Simulation summary

CuGaSSe in P3m1 / r2SCAN / mean density of states in a window of roughly ±0.4 eV centred on EF 0.211 states/eV per atom
TiRu, (110) film, approximately 9 Å thick, with Nb on the outermost Ti sites / PBE / mean density of states in a window of roughly ±0.2 eV centred on EF 0.616 states/eV per atom